Simulation summary

| crystal | symmetry | case | lab value | method | result |
|---|---|---|---|---|---|
| Ti<sub>2</sub>HfC<sub>2</sub>N | I4mm | - | - | PBEsol | density 8.189 g/cm3; mean nearest-neighbor separation 2.112 Å; length of lattice vector a 3.114 Å; unit cell dimension c 13.06 Å; average of the 6 shortest interatomic distances from the Hf site 2.214 Å |
| K | Im-3m | +1% [110] uniaxial strain | unstrained K (Im-3m): plasma energy 3.84 eV (300 K, extrapolated from infrared, Drude fit from infrared) | PBEsol | electronic DOS in a window of about ±0.2 eV centered on the Fermi energy 0.731 states/eV per atom; average band velocity magnitude at E<sub>F</sub> 8.375 10⁵ m/s; Drude plasma energy ħω_p averaged over directions 4.236 eV; bulk resistivity × MFP, directional mean 21.71 10⁻¹⁶ Ω m²; E<sub>strained</sub> − E<sub>unstrained</sub> -0.488 meV/atom; axial stress under uniaxial loading (tensile positive) -0.045 GPa |